Relaxed structures from a DFT study of these cases:
- N on Si's site with added H near the interface of HfO2 on Si(001)
- N on Si's site near the interface of HfO2 on Si(001)

They can include metastable forms and reference structures, such as a clean host or a free molecule. Learned potentials proposed many of the starting structures, and made any amorphous part.

A periodic cell (H4Hf39NO90Si103, charge -3), relaxed in r2SCAN:
237
Lattice="10.8885 0 0 0 10.8885 0 -0.3885 -0.5417 31.6355" pbc="T T T"
O 6.458 9.569 0.055
O 1.31 9.36 0.164
O 1.119 4.133 0.314
Si 7.619 8.404 0.422
Si 0.137 10.494 0.373
Si 5.334 10.719 0.453
Si 2.357 3.084 0.562
Si 10.825 5.214 0.647
Si 7.41 3.224 0.734
Si 5.807 5.04 0.716
Si 2.371 8.237 0.703
Si 1.182 1.331 1.683
Si 9.303 9.518 1.699
Si 6.491 1.384 1.842
Si 9.248 4.075 1.935
Si 3.934 4.16 1.907
Si 6.663 6.829 1.936
Si 3.883 9.534 1.901
Si 1.095 6.776 1.969
Si 7.973 0.026 3.106
Si 10.671 2.638 3.139
Si 2.494 0.044 3.185
Si 5.235 8.161 3.247
Si 10.589 8.189 3.206
Si 5.17 2.712 3.273
Si 2.544 5.48 3.27
Si 8.005 5.505 3.325
Si 9.297 1.351 4.546
Si 1.135 4.056 4.519
Si 1.103 9.56 4.535
Si 6.615 9.569 4.526
Si 3.817 1.368 4.614
Si 6.569 4.104 4.588
Si 3.853 6.847 4.634
Si 9.333 6.853 4.663
Si 5.228 0.012 5.911
Si 10.638 0.008 5.928
Si 2.46 2.737 5.942
Si 7.942 2.73 5.917
Si 10.705 5.441 5.925
Si 2.459 8.21 5.934
Si 7.927 8.219 5.944
Si 5.205 5.458 5.964
Si 1.097 1.384 7.29
Si 6.564 1.381 7.292
Si 3.821 4.096 7.309
Si 9.305 4.104 7.267
Si 1.135 6.815 7.312
Si 6.565 6.854 7.29
Si 3.844 9.562 7.273
Si 9.28 9.556 7.317
Si 2.478 0.032 8.625
Si 7.947 5.487 8.608
Si 5.181 8.196 8.644
Si 7.909 0.024 8.672
Si 5.187 2.735 8.658
Si 10.64 2.752 8.65
Si 2.481 5.457 8.689
Si 10.634 8.175 8.657
Si 6.562 4.156 9.947
Si 3.805 1.375 10.027
Si 9.27 1.409 10.005
Si 1.1 4.092 10.047
Si 3.848 6.835 10.022
Si 9.277 6.815 10.032
Si 1.124 9.554 9.976
Si 6.522 9.552 10.029
Si 10.658 0.04 11.32
Si 7.9 2.817 11.307
Si 2.463 8.194 11.349
Si 5.144 0.013 11.401
Si 2.457 2.728 11.416
Si 5.227 5.48 11.36
Si 10.637 5.464 11.414
Si 7.86 8.149 11.371
Si 6.484 1.517 12.63
Si 9.258 9.557 12.605
Si 3.865 4.129 12.701
Si 1.153 6.831 12.741
Si 1.077 1.351 12.777
Si 9.219 4.129 12.754
Si 6.527 6.812 12.823
Si 3.789 9.501 12.777
Si 7.879 0.124 13.808
Si 10.582 8.19 13.977
Si 2.457 -0.01 14.146
Si 5.156 2.789 14.13
Si 10.611 2.792 14.083
Si 2.584 5.487 14.1
Si 7.896 5.453 14.206
Si 5.115 8.14 14.185
Si 6.47 9.789 15.16
Si 9.157 1.386 15.297
Si 1.355 3.919 15.366
Si 1.056 9.437 15.416
Si 3.562 1.616 15.477
Si 9.37 6.816 15.457
Si 6.492 4.12 15.604
Si 3.881 6.727 15.727
N 2.332 2.668 15.835
Si 7.975 8.518 16.395
Si 10.291 -0.216 16.534
Si 5.236 0.312 16.712
Si 0.339 5.742 16.657
Si 1.894 7.606 16.657
Si 7.584 2.395 16.753
O 9.094 9.597 17.162
O 6.441 1.311 17.29
Si 5.182 5.243 17.305
O 6.781 7.965 17.305
H 8.297 2.915 17.949
O 4.728 10.249 17.943
O 10.617 0.423 18.015
O 4.243 4.18 18.048
H 2.022 8.029 18.073
O -0.001 5.336 18.186
O 2.68 2.066 18.608
O 6.044 5.896 18.578
Hf 6.065 8.003 19.174
Hf 9.288 10.223 19.319
Hf 1.114 1.359 19.407
O 7.854 8.892 19.438
O 3.974 7.922 19.562
O 1.691 10.228 19.562
Hf 3.701 10.034 19.717
O -0.244 2.792 19.804
Hf 3.913 3.175 19.796
O 8.114 0.876 19.865
Hf 10.19 4.798 19.95
O 8.668 6.125 19.866
O 6.013 2.984 20.052
O 10.242 8.693 20.219
O 4.295 1.05 20.343
O 2.528 4.492 20.468
Hf 6.901 4.955 20.45
O 8.561 3.736 20.617
O 5.593 9.73 20.567
O 10.479 0.297 20.832
Hf 6.297 1.017 20.79
O 6.646 7.156 20.893
O 4.899 5.161 21.024
Hf 3.387 6.606 21.103
O 1.939 1.825 21.217
Hf 8.577 7.806 21.19
Hf 9.315 1.987 21.367
O 0.431 5.187 21.534
Hf 0.892 9.531 21.467
O 1.55 7.588 21.559
O 2.937 10.036 21.688
O 7.784 9.786 21.884
O 7.418 1.958 22.201
O 3.979 2.966 22.184
Hf 1.786 3.703 22.252
O 4.454 7.701 22.288
O 9.205 6.196 22.429
O 6.952 4.844 22.509
Hf 3.361 0.923 22.568
O -0.169 2.78 22.623
O 5.397 0.457 22.677
O 10.166 8.561 22.732
Hf 5.856 9.033 22.671
O 3.069 5.485 22.892
Hf 0.231 6.656 22.965
Hf 5.013 4.501 23.108
O 7.526 7.887 23.321
O 0.912 10.425 23.399
O 9.235 0.759 23.482
O 2.155 2.111 23.729
Hf 8.744 9.704 23.712
Hf 7.89 5.932 24.007
Hf 0.299 1.412 24.093
Hf 6.909 1.41 24.09
O 0.935 4.969 24.075
O 1.663 7.679 24.332
O 3.356 -0.308 24.443
O 5.866 3.11 24.353
O 6.817 10.283 24.381
O 5.787 5.9 24.519
O 5.083 8.522 24.707
O 9.999 6.577 24.843
O 3.666 4.224 24.948
Hf 2.657 5.979 24.916
Hf 1.718 9.555 25.198
O 8.581 4.33 25.255
O 5.31 1.191 25.62
O 0.325 2.8 25.564
O 8.942 9.542 25.719
O 0.844 0.368 25.846
O 8.051 1.451 25.833
Hf -0.315 4.736 25.759
Hf 4.821 10.181 25.827
O 7.724 6.937 25.882
Hf 4.457 2.922 26.121
Hf 5.75 7.186 26.06
O 1.476 5.603 26.548
O 3.727 6.782 26.471
Hf 9.483 7.706 26.557
O 0.417 8.656 26.74
O 3.13 9.43 26.776
Hf 7.864 3.212 26.915
O 5.918 3.984 26.948
O 6.297 9.133 27.037
Hf 8.067 -0.203 27.324
O 2.695 2.631 27.316
Hf 0.561 1.761 27.364
O 9.845 3.312 27.399
O 9.985 5.926 27.525
O 9.899 0.429 27.854
O 4.561 0.292 27.951
O 7.205 1.628 28.106
Hf 2.404 6.612 28.094
O 6.163 6.638 28.09
O 8.975 8.82 28.222
O 1.506 0.163 28.578
O 3.757 5.23 28.654
Hf 0.001 9.651 28.668
O 7.862 4.278 28.753
Hf 3.194 9.882 28.768
Hf 5.891 4.806 28.918
Hf 10.227 4.579 29.018
O 1.711 8.396 29.002
O 0.666 2.93 29.071
O 4.848 2.909 29.143
Hf 2.658 3.539 29.131
Hf 6.413 8.395 29.124
O 1.307 5.313 29.206
O 7.005 10.34 29.214
Hf 5.7 1.089 29.302
O 4.446 8.392 29.256
O 7.499 7.378 30.544
O 10.216 10.231 30.487
O 4.433 -0.068 30.657
O 2.736 2.4 30.79
O 5.407 5.046 30.834
H 7.315 2.333 30.919
O 9.787 5.127 30.883
H 2.655 7.005 31.206

A periodic cell (H4Hf39NO90Si103, charge -1), relaxed in r2SCAN:
237
Lattice="10.8885 0 0 0 10.8885 0 -0.3885 -0.5417 31.6355" pbc="T T T"
O 1.288 9.292 0.161
O 1.156 4.101 0.29
Si 7.616 8.366 0.382
Si 0.146 10.451 0.387
Si 5.348 10.705 0.421
Si 2.392 3.049 0.533
Si 7.419 3.15 0.743
Si 5.81 4.952 0.716
Si 10.848 5.161 0.65
Si 2.369 8.182 0.689
Si 1.218 1.28 1.671
Si 9.305 9.454 1.69
Si 6.51 1.312 1.858
Si 9.276 4.001 1.925
Si 3.953 4.08 1.927
Si 6.67 6.771 1.895
Si 3.905 9.479 1.866
Si 1.119 6.711 1.978
Si 10.695 2.564 3.139
Si 7.983 10.832 3.117
Si 2.519 -0.024 3.176
Si 5.245 8.091 3.226
Si 10.595 8.116 3.202
Si 5.181 2.628 3.292
Si 2.556 5.4 3.283
Si 8.014 5.437 3.3
Si 9.322 1.266 4.546
Si 1.154 3.969 4.536
Si 1.121 9.483 4.526
Si 6.628 9.477 4.533
Si 3.834 1.278 4.633
Si 6.591 4.029 4.585
Si 3.878 6.768 4.631
Si 9.346 6.767 4.66
Si 5.245 -0.085 5.925
Si 10.656 -0.083 5.933
Si 7.962 2.643 5.915
Si 10.715 5.351 5.933
Si 2.475 8.122 5.93
Si 2.475 2.643 5.969
Si 5.225 5.373 5.969
Si 7.941 8.123 5.955
Si 1.11 1.277 7.314
Si 6.591 1.285 7.298
Si 3.85 4.004 7.327
Si 9.323 4.004 7.278
Si 1.157 6.721 7.316
Si 6.587 6.753 7.309
Si 3.862 9.457 7.285
Si 9.304 9.457 7.327
Si 2.493 -0.088 8.645
Si 7.965 5.375 8.628
Si 7.93 -0.078 8.687
Si 5.219 2.632 8.674
Si 10.647 2.646 8.672
Si 2.499 5.362 8.704
Si 5.198 8.089 8.663
Si 10.657 8.069 8.672
Si 3.827 1.261 10.029
Si 9.282 1.299 10.04
Si 6.599 4.036 9.987
Si 9.303 6.7 10.045
Si 1.155 9.422 10.014
Si 6.543 9.444 10.045
Si 1.119 3.985 10.059
Si 3.874 6.725 10.054
Si 10.684 -0.08 11.337
Si 5.154 -0.1 11.414
Si 2.48 2.611 11.417
Si 7.919 2.694 11.379
Si 10.656 5.343 11.438
Si 5.251 5.355 11.389
Si 7.881 8.027 11.378
Si 2.492 8.059 11.413
Si 9.288 9.428 12.604
Si 6.461 1.392 12.682
Si 3.885 3.99 12.726
Si 1.115 1.235 12.789
Si 9.276 4.004 12.817
Si 1.186 6.658 12.798
Si 6.56 6.68 12.84
Si 3.821 9.398 12.822
Si 7.897 -0.008 13.796
Si 10.621 8.067 13.979
Si 2.472 -0.11 14.197
Si 10.685 2.649 14.151
Si 5.138 2.681 14.218
Si 2.619 5.28 14.19
Si 7.907 5.311 14.246
Si 5.144 8 14.204
Si 6.553 9.609 15.155
Si 9.162 1.257 15.277
Si 9.421 6.676 15.438
Si 1.07 9.328 15.439
Si 3.637 1.411 15.621
Si 1.37 3.766 15.557
Si 6.487 4.004 15.689
Si 3.903 6.594 15.755
N 2.385 2.492 16.355
Si 8.063 8.355 16.416
Si 10.292 10.564 16.522
Si 0.375 5.685 16.692
Si 1.94 7.514 16.669
Si 5.392 0.08 16.752
Si 7.632 2.269 16.77
O 9.141 9.469 17.175
O 6.543 1.128 17.322
O 6.904 7.744 17.321
Si 5.126 5.125 17.371
O 2.019 2.141 17.69
H 8.371 2.786 17.948
O 4.942 9.924 17.938
O 10.545 0.409 17.972
O 4.185 4.041 18.116
H 2.047 7.915 18.093
O -0.01 5.38 18.221
O 5.919 5.864 18.625
Hf 6.012 8.043 19.087
Hf 1.04 1.46 19.273
Hf 9.244 10.267 19.291
O 7.766 8.991 19.411
O 1.717 10.358 19.468
O 3.938 7.953 19.578
O 10.593 2.869 19.719
Hf 3.711 10.084 19.672
O 4.358 1.163 19.836
O 8.098 0.935 19.863
O 8.634 6.209 19.863
Hf 4.01 3.324 20.034
Hf 10.151 4.888 19.98
O 6.059 3.078 20.115
O 10.18 8.791 20.259
O 2.536 4.688 20.473
Hf 6.896 5.037 20.48
O 5.532 9.818 20.6
O 10.546 0.433 20.71
Hf 6.263 1.039 20.738
O 8.554 3.82 20.661
O 6.579 7.226 20.842
O 2.153 2.112 20.88
O 4.873 5.148 21.054
Hf 3.359 6.679 21.122
Hf 8.478 7.905 21.193
Hf 9.278 2.044 21.336
Hf 0.886 9.646 21.429
O 0.402 5.315 21.542
O 1.551 7.709 21.568
O 2.953 10.18 21.596
O 7.719 9.889 21.871
O 7.389 1.983 22.179
O 4.056 2.96 22.233
Hf 1.75 3.843 22.219
O 4.429 7.762 22.322
O 9.181 6.357 22.427
O -0.157 2.85 22.511
O 6.942 4.967 22.523
O 5.304 0.552 22.61
Hf 3.281 0.957 22.683
Hf 5.779 9.136 22.695
O 10.19 8.745 22.795
O 3.077 5.499 22.929
Hf 0.207 6.798 22.989
Hf 5.039 4.552 23.198
O 1.053 -0.256 23.272
O 7.476 7.999 23.296
O 9.27 0.81 23.392
O 2.07 2.276 23.618
Hf 8.672 9.795 23.714
Hf 7.869 6.045 24.022
Hf 0.249 1.517 24.058
Hf 6.841 1.536 24.072
O 0.907 5.08 24.06
O 1.67 7.764 24.34
O 3.347 -0.198 24.439
O 6.016 3.281 24.411
O 6.717 10.404 24.389
O 5.75 6.027 24.514
O 5.024 8.628 24.732
O 9.976 6.695 24.84
Hf 2.656 6.027 24.937
O 3.686 4.264 25.078
O 8.589 4.448 25.218
Hf 1.698 9.631 25.213
O 0.291 2.895 25.521
O 5.176 1.365 25.583
O 8.883 9.641 25.709
O 0.779 0.449 25.783
O 8.034 1.54 25.767
Hf 10.562 4.839 25.754
Hf 4.824 10.306 25.85
O 7.688 7.05 25.872
Hf 5.709 7.291 26.079
Hf 4.427 3.024 26.38
O 1.454 5.684 26.55
O 3.697 6.87 26.487
Hf 9.449 7.798 26.565
O 0.379 8.763 26.712
O 3.094 9.535 26.747
Hf 7.84 3.313 26.841
O 5.976 4.206 26.904
O 6.266 9.236 27.042
Hf 8.043 -0.112 27.311
Hf 0.519 1.857 27.339
O 2.554 2.717 27.33
O 9.818 3.407 27.352
O 9.945 6.023 27.516
O 4.539 0.352 27.928
O 9.861 0.523 27.853
O 7.137 1.724 28.026
Hf 2.376 6.687 28.113
O 6.142 6.753 28.107
O 8.935 8.922 28.217
O 1.474 0.249 28.545
O 7.866 4.348 28.74
O 3.718 5.308 28.671
Hf -0.031 9.746 28.666
O 4.768 2.97 28.781
Hf 3.158 9.958 28.761
Hf 5.897 4.91 28.88
Hf 10.138 4.647 29.011
O 1.679 8.485 28.981
O 0.577 2.998 29.081
Hf 2.554 3.634 29.146
O 6.971 -0.429 29.2
O 1.248 5.385 29.194
O 4.408 8.468 29.231
Hf 6.387 8.498 29.161
Hf 5.671 1.184 29.273
O 7.476 7.35 30.492
O 10.23 10.241 30.506
O 4.447 -0.015 30.647
O 2.781 2.441 30.744
O 5.37 4.857 30.8
H 7.251 2.265 30.902
O 9.781 5.112 30.912
H 2.635 6.957 31.173
O 6.08 9.014 31.592

A periodic cell (H4Hf39NO90Si103, charge -1), relaxed in r2SCAN:
237
Lattice="10.8885 0 0 0 10.8885 0 -0.3885 -0.5417 31.6355" pbc="T T T"
O 1.266 9.263 0.167
O 1.143 4.073 0.292
Si 7.604 8.349 0.385
Si 0.14 10.438 0.393
Si 5.331 10.685 0.421
Si 2.39 3.034 0.528
Si 10.843 5.142 0.649
Si 5.799 4.936 0.718
Si 2.353 8.16 0.698
Si 7.402 3.13 0.753
Si 1.214 1.263 1.676
Si 9.291 9.438 1.692
Si 6.491 1.289 1.864
Si 9.264 3.983 1.924
Si 3.94 4.062 1.934
Si 6.656 6.753 1.901
Si 3.889 9.459 1.871
Si 1.105 6.686 1.99
Si 10.68 2.542 3.141
Si 7.964 10.806 3.124
Si 2.503 -0.047 3.184
Si 5.227 8.068 3.232
Si 10.576 8.093 3.207
Si 5.162 2.604 3.3
Si 2.538 5.373 3.296
Si 7.998 5.413 3.304
Si 9.305 1.244 4.549
Si 1.132 3.942 4.55
Si 6.608 9.45 4.543
Si 1.103 9.459 4.533
Si 3.815 1.252 4.645
Si 6.573 4.004 4.592
Si 3.86 6.743 4.64
Si 9.326 6.744 4.668
Si 7.942 2.616 5.922
Si 10.688 5.324 5.945
Si 2.453 8.095 5.939
Si 5.223 10.773 5.938
Si 10.634 10.779 5.94
Si 2.45 2.61 5.983
Si 5.205 5.346 5.979
Si 7.918 8.093 5.968
Si 1.083 1.243 7.332
Si 6.57 1.256 7.306
Si 3.826 3.975 7.335
Si 9.295 3.976 7.293
Si 1.133 6.693 7.325
Si 6.564 6.721 7.327
Si 3.84 9.424 7.299
Si 9.282 9.43 7.336
Si 2.467 -0.127 8.662
Si 7.906 -0.108 8.696
Si 5.192 2.599 8.682
Si 10.619 2.617 8.687
Si 2.473 5.33 8.713
Si 7.931 5.337 8.652
Si 10.631 8.039 8.683
Si 5.168 8.052 8.683
Si 3.798 1.232 10.039
Si 6.555 3.997 10.014
Si 1.134 9.377 10.036
Si 9.25 1.27 10.055
Si 1.095 3.955 10.072
Si 3.844 6.679 10.077
Si 9.279 6.666 10.055
Si 6.517 9.415 10.052
Si 10.666 -0.104 11.341
Si 5.124 -0.128 11.421
Si 2.458 2.583 11.434
Si 7.876 2.655 11.402
Si 5.194 5.297 11.434
Si 2.459 7.997 11.445
Si 7.848 7.989 11.38
Si 10.634 5.312 11.452
Si 9.268 9.394 12.582
Si 6.408 1.361 12.716
Si 1.091 1.219 12.798
Si 3.823 3.934 12.811
Si 9.247 3.973 12.818
Si 6.522 6.638 12.841
Si 3.799 9.358 12.82
Si 1.164 6.585 12.856
Si 7.874 -0.053 13.771
Si 10.592 8.042 13.967
Si 2.441 -0.153 14.183
Si 10.655 2.628 14.158
Si 7.873 5.275 14.244
Si 5.11 7.955 14.209
Si 5.085 2.63 14.305
Si 2.55 5.176 14.329
Si 6.586 9.517 15.128
Si 9.129 1.226 15.233
Si 9.364 6.676 15.415
Si 1.042 9.301 15.422
Si 3.713 1.158 15.706
Si 6.472 3.989 15.716
Si 1.142 3.746 15.77
Si 3.872 6.574 15.78
Si 8.067 8.326 16.434
Si 10.268 10.551 16.479
Si 5.502 -0.047 16.732
Si 0.259 5.761 16.696
Si 1.906 7.513 16.679
Si 7.641 2.241 16.752
O 2.743 1.679 16.996
N 1.588 2.683 17.115
O 9.139 9.457 17.164
O 6.585 1.069 17.298
Si 5.126 5.153 17.385
O 6.928 7.719 17.362
O 10.527 0.428 17.911
H 8.403 2.744 17.92
O 5.033 9.865 17.965
O 4.18 4.042 18.079
H 2.008 7.929 18.1
O -0.075 5.51 18.245
O 5.877 5.893 18.663
Hf 1.06 1.64 18.992
Hf 6.013 8.094 19.105
O 1.775 -0.329 19.33
Hf 9.26 10.308 19.269
O 7.781 9.028 19.416
O 10.539 2.902 19.6
O 3.935 8.03 19.593
Hf 3.721 10.188 19.629
O 8.096 0.965 19.842
O 4.406 1.23 19.795
O 8.609 6.251 19.868
Hf 4.039 3.418 20.023
Hf 10.131 4.934 19.982
O 6.087 3.138 20.118
O 10.208 8.83 20.227
O 2.601 4.854 20.439
Hf 6.905 5.082 20.504
O 2.149 2.362 20.559
O 5.537 9.885 20.617
O 10.565 0.475 20.657
Hf 6.274 1.087 20.732
O 8.561 3.857 20.67
O 6.579 7.308 20.895
O 4.906 5.203 21.098
Hf 3.354 6.762 21.117
Hf 8.505 7.954 21.19
Hf 9.299 2.069 21.286
Hf 0.868 9.732 21.398
O 0.429 5.353 21.514
O 2.913 10.299 21.536
O 1.559 7.784 21.558
O 7.763 9.91 21.871
Hf 1.785 3.883 22.133
O 7.423 2.007 22.174
O 4.021 2.99 22.197
O -0.122 2.868 22.437
O 9.208 6.382 22.412
O 4.412 7.839 22.354
O 6.967 4.973 22.545
O 5.335 0.594 22.622
Hf 5.825 9.14 22.677
Hf 3.33 0.932 22.755
O 10.206 8.78 22.765
O 3.081 5.537 22.921
Hf 0.233 6.836 22.97
Hf 5.038 4.579 23.19
O 1.064 -0.242 23.275
O 7.518 8.023 23.316
O 9.29 0.841 23.396
O 2.068 2.292 23.517
Hf 8.699 9.821 23.72
Hf 0.261 1.551 24.025
O 0.912 5.113 24.046
Hf 7.897 6.065 24.017
Hf 6.873 1.555 24.066
O 1.68 7.788 24.339
O 5.979 3.272 24.4
O 6.748 10.426 24.378
O 3.375 -0.19 24.45
O 5.767 6.038 24.509
O 5.066 8.645 24.748
O 9.992 6.726 24.832
Hf 2.662 6.045 24.926
O 3.687 4.279 25.062
O 8.607 4.46 25.218
Hf 1.701 9.641 25.229
O 0.324 2.921 25.493
O 5.201 1.362 25.601
Hf -0.303 4.863 25.739
O 8.896 9.655 25.717
O 0.8 0.481 25.759
O 8.051 1.557 25.776
O 7.709 7.052 25.882
Hf 4.859 10.305 25.875
Hf 5.729 7.291 26.078
Hf 4.463 3.046 26.352
O 3.714 6.882 26.478
O 1.472 5.703 26.55
Hf 9.463 7.809 26.566
O 0.395 8.792 26.703
O 3.11 9.55 26.748
Hf 7.877 3.321 26.852
O 6.01 4.213 26.901
O 6.291 9.238 27.057
Hf 8.07 -0.106 27.325
Hf 0.55 1.874 27.318
O 2.587 2.723 27.314
O 9.858 3.424 27.341
O 9.968 6.039 27.516
O 9.889 0.54 27.849
O 4.569 0.337 27.943
O 7.167 1.726 28.043
Hf 2.416 6.699 28.114
O 6.162 6.751 28.109
O 8.965 8.939 28.221
O 1.497 0.261 28.537
O 7.894 4.348 28.744
O 3.752 5.305 28.655
Hf -0.011 9.762 28.671
O 4.795 2.968 28.781
Hf 3.171 9.968 28.772
Hf 5.924 4.908 28.885
Hf 10.182 4.658 29.006
O 1.687 8.495 28.979
O 0.613 3.007 29.069
Hf 2.591 3.633 29.135
O 6.987 -0.435 29.216
O 1.286 5.392 29.194
O 4.396 8.439 29.21
Hf 6.379 8.495 29.167
Hf 5.698 1.183 29.282
O 7.466 7.337 30.494
O 10.246 10.251 30.51
O 4.438 -0.039 30.64
O 2.791 2.442 30.744
O 5.372 4.843 30.801
H 7.235 2.243 30.911
O 9.798 5.106 30.906
H 2.62 6.935 31.183
O 6.061 8.992 31.591

A periodic cell (H4Hf39NO90Si103, charge +1), relaxed in r2SCAN:
237
Lattice="10.8885 0 0 0 10.8885 0 -0.3885 -0.5417 31.6355" pbc="T T T"
O 1.295 9.311 0.171
O 1.156 4.114 0.308
Si 7.624 8.387 0.383
Si 0.15 10.467 0.38
Si 5.356 10.727 0.421
Si 2.398 3.068 0.528
Si 10.849 5.179 0.645
Si 7.428 3.168 0.742
Si 5.819 4.968 0.711
Si 2.378 8.199 0.684
Si 1.221 1.299 1.664
Si 9.311 9.474 1.691
Si 6.514 1.336 1.86
Si 9.276 4.022 1.926
Si 3.959 4.098 1.924
Si 6.674 6.79 1.893
Si 3.909 9.499 1.861
Si 1.122 6.73 1.972
Si 7.985 -0.037 3.116
Si 10.698 2.582 3.132
Si 2.519 -0.004 3.169
Si 5.248 8.112 3.22
Si 10.598 8.136 3.198
Si 5.185 2.651 3.293
Si 2.557 5.417 3.276
Si 8.015 5.458 3.3
Si 9.329 1.282 4.537
Si 1.157 3.984 4.525
Si 1.128 9.498 4.515
Si 6.633 9.493 4.527
Si 3.838 1.293 4.622
Si 6.598 4.045 4.582
Si 3.885 6.782 4.617
Si 9.351 6.786 4.653
Si 5.245 -0.068 5.923
Si 10.659 -0.067 5.932
Si 7.967 2.659 5.914
Si 10.718 5.365 5.93
Si 2.478 8.138 5.925
Si 2.476 2.66 5.964
Si 5.228 5.393 5.967
Si 7.944 8.142 5.956
Si 1.119 1.287 7.302
Si 6.599 1.295 7.287
Si 3.856 4.016 7.311
Si 9.332 4.015 7.269
Si 1.165 6.733 7.301
Si 6.596 6.764 7.302
Si 3.869 9.464 7.273
Si 9.313 9.471 7.321
Si 2.498 -0.078 8.647
Si 7.97 5.385 8.631
Si 7.933 -0.063 8.691
Si 5.221 2.645 8.671
Si 10.653 2.659 8.672
Si 2.504 5.374 8.705
Si 5.202 8.103 8.665
Si 10.665 8.081 8.674
Si 3.836 1.27 10.015
Si 9.294 1.309 10.032
Si 1.132 3.99 10.046
Si 6.602 4.04 9.976
Si 3.881 6.731 10.043
Si 9.315 6.707 10.036
Si 1.165 9.43 10.009
Si 6.551 9.453 10.038
Si 10.691 -0.068 11.347
Si 5.159 -0.091 11.421
Si 2.486 2.616 11.423
Si 7.923 2.703 11.392
Si 10.663 5.35 11.441
Si 5.258 5.362 11.397
Si 7.892 8.04 11.38
Si 2.497 8.066 11.425
Si 9.306 9.43 12.602
Si 6.46 1.402 12.68
Si 3.895 3.988 12.713
Si 1.125 1.242 12.789
Si 9.29 4.006 12.812
Si 1.204 6.647 12.795
Si 6.574 6.69 12.827
Si 3.824 9.41 12.819
Si 7.911 -0.007 13.823
Si 10.629 8.067 13.995
Si 2.477 -0.101 14.213
Si 5.139 2.684 14.232
Si 10.694 2.661 14.166
Si 2.629 5.273 14.204
Si 5.16 8.008 14.208
Si 7.917 5.326 14.256
Si 6.539 9.625 15.16
Si 9.162 1.287 15.282
Si 9.428 6.68 15.449
Si 1.08 9.332 15.437
Si 3.635 1.425 15.631
Si 1.377 3.771 15.574
Si 6.491 4.015 15.662
Si 3.916 6.601 15.728
N 2.378 2.489 16.363
Si 8.05 8.361 16.433
Si 10.284 10.57 16.544
Si 0.38 5.69 16.717
Si 1.952 7.518 16.685
Si 5.382 0.089 16.764
Si 7.626 2.287 16.808
O 9.131 9.476 17.154
O 6.535 1.146 17.314
O 6.866 7.756 17.297
Si 5.133 5.116 17.413
O 2.02 2.139 17.692
O 4.922 9.932 17.922
O 10.541 0.405 17.98
H 8.348 2.82 17.985
O 4.192 4.022 18.105
H 2.106 7.917 18.102
O 0.008 5.374 18.235
O 5.938 5.862 18.624
Hf 6.02 8.048 19.121
Hf 1.049 1.463 19.298
Hf 9.25 10.271 19.323
O 7.789 8.973 19.387
O 1.722 10.357 19.462
O 3.951 7.949 19.574
O 10.591 2.864 19.713
Hf 3.714 10.085 19.686
O 4.373 1.159 19.83
O 8.104 0.944 19.859
O 8.642 6.194 19.853
Hf 10.158 4.881 20.007
O 6.079 3.075 20.105
Hf 4.024 3.317 20.07
O 10.197 8.785 20.261
O 2.554 4.684 20.475
Hf 6.916 5.024 20.507
O 5.558 9.806 20.577
O 10.559 0.432 20.716
Hf 6.272 1.035 20.746
O 8.572 3.816 20.697
O 6.597 7.217 20.849
O 2.168 2.116 20.878
O 4.89 5.14 21.059
Hf 3.371 6.676 21.135
Hf 8.501 7.897 21.201
Hf 9.287 2.035 21.365
Hf 0.898 9.637 21.442
O 0.424 5.316 21.547
O 1.569 7.706 21.569
O 2.965 10.175 21.596
O 7.759 9.882 21.846
O 7.39 1.975 22.188
O 4.08 2.946 22.235
Hf 1.763 3.847 22.234
O 4.447 7.768 22.318
O 9.197 6.349 22.419
O -0.138 2.853 22.51
O 6.957 4.955 22.537
O 5.311 0.524 22.604
Hf 3.289 0.938 22.708
Hf 5.802 9.133 22.701
O 10.214 8.743 22.795
O 3.094 5.5 22.931
Hf 0.225 6.797 22.997
Hf 5.052 4.55 23.214
O 1.078 -0.249 23.27
O 7.503 8.002 23.289
O 9.294 0.814 23.377
O 2.087 2.28 23.622
Hf 8.694 9.8 23.713
Hf 7.889 6.045 24.028
Hf 0.267 1.52 24.066
Hf 6.852 1.535 24.088
O 0.924 5.078 24.061
O 1.682 7.764 24.341
O 6.019 3.28 24.432
O 6.75 10.401 24.373
O 3.357 -0.203 24.45
O 5.768 6.031 24.512
O 5.047 8.634 24.728
O 9.989 6.695 24.837
Hf 2.671 6.03 24.944
O 3.701 4.268 25.074
O 8.604 4.449 25.216
Hf 1.707 9.627 25.226
O 0.31 2.897 25.525
O 5.195 1.353 25.579
O 8.912 9.645 25.705
O 0.789 0.447 25.785
O 8.057 1.544 25.761
Hf -0.312 4.838 25.756
O 7.703 7.055 25.87
Hf 4.834 10.301 25.86
Hf 5.724 7.292 26.078
Hf 4.449 3.025 26.372
O 3.711 6.877 26.487
O 1.468 5.687 26.55
Hf 9.462 7.799 26.567
O 0.398 8.758 26.724
Hf 7.855 3.32 26.843
O 3.107 9.53 26.755
O 5.989 4.214 26.904
O 6.285 9.24 27.037
Hf 8.064 -0.105 27.307
Hf 0.538 1.86 27.344
O 2.573 2.721 27.326
O 9.833 3.411 27.354
O 9.958 6.024 27.514
O 4.549 0.356 27.924
O 9.878 0.526 27.855
O 7.148 1.728 28.014
Hf 2.383 6.693 28.112
O 6.159 6.759 28.103
O 8.946 8.926 28.215
O 1.487 0.252 28.55
O 7.877 4.352 28.741
O 3.73 5.32 28.671
Hf -0.017 9.749 28.666
O 4.782 2.979 28.784
Hf 3.17 9.962 28.766
Hf 5.909 4.918 28.876
Hf 10.152 4.651 29.009
O 1.697 8.491 28.994
O 0.595 3.005 29.083
Hf 2.573 3.644 29.136
Hf 6.412 8.507 29.146
O 6.987 -0.419 29.198
O 1.259 5.393 29.197
O 4.439 8.49 29.246
Hf 5.684 1.189 29.262
O 7.487 7.369 30.5
O 10.23 10.252 30.505
O 4.46 0.009 30.654
O 2.793 2.462 30.75
O 5.376 4.874 30.801
H 7.274 2.277 30.909
O 9.782 5.125 30.911
H 2.646 6.971 31.174
O 6.094 9.039 31.622
